With r2SCAN, we obtain for the (010) Rh2BaSi9 surface (#15) a work function Φ of 4.41 eV. With r2SCAN, we obtain for ScMo2O6 (P42/mnm) a formation energy of -2.55 eV atom⁻¹. Calculations on the (131) Mo2Nb2Ta surface (#63) with r2SCAN yield a work function Φ of 4.35 eV. Calculations on NaCuSO4F (#15) with r2SCAN+U yield a formation energy of -1.77 eV atom⁻¹.